Computed values

tetragonal WMoO5 [I4mm, no. 107]; PET-OMAD-S (machine-learned potential); mean atomic volume: 17.5 Å3/atom
rhombohedral GeSi3O8 [R3m, no. 160]; SevenNet-0 (machine-learned potential); mean atomic volume: 18.2 Å3/atom
LiSrLaHf3O9 [P3m1]; DFT (PBE); harmonic average of the effective mass of holes over crystal directions: 1.579 m_e
GeBi2Te4, two-dimensional crystal, uniaxial strain εyy = -1.6%, y in-plane and ⊥ shortest lattice vector; DFT (PBE); electron affinity χ: 4.16 eV